Calculated properties

Within LAK on r2SCAN geometries, an O atom (bonded to 1 In and 2 Ga; 2.61 Å from the defect) at interstitial H (charge -1; as a hydroxyl; nearest metals Ga at 2.4 Å, In at 2.6 Å, Ga at 2.6 Å, Ga at 2.9 Å and In at 3.2 Å) in a-InGaO (In:Ga = 1:5) (remark: such values missed their lab check; a learned potential made the glass; metals trap two of the electrons, and in HSE06 such forms are almost never as stable as charge +1; includes a lasting rearrangement of the glass) is found to have a ¹⁷O quadrupole coupling constant (C_Q) of 5.40 MHz.